Computed values

r²SCAN+rVV10 gives a neutral C atom on Si's site in Si(110)-H surface (1.25 nm² cell) an average C-host bond distance d_avg (surface atomic layer) of 1.95 Å, a mean C–host bond length d_avg at a site in the second atomic layer of 1.98 Å, a mean C–host bond distance with C in the 3rd atomic layer of 2.00 Å, a mean length of the C atom's bonds to the host (in the fourth atomic layer) of 2.01 Å and a mean bond length ⟨d(C–host)⟩ for C at a site in the 6th atomic layer of 2.01 Å.